{"compound": "Cu at the coherent twin boundary of a Σ3 (111)[1-10] symmetric tilt bicrystal of fcc Al", "system": "substituting for Al, 1.21 solute atoms per nm²", "method": "r²SCAN", "remark": "the solute's site lies off the boundary plane", "minimum Cu–Al separation [Å]": 2.78, "change in grain boundary normal expansion with respect to the clean boundary [Å]": -0.01}